HSE06 run on B3P2N (space group Cmcm), atomically thin sheet, 1 layer finished: E_vac − E_CBM = 3.18 eV
r2SCAN run on quartz-type germanium dioxide, (0001) facet, 5.7 Å film finished: E_vac − E_CBM = 5.92 eV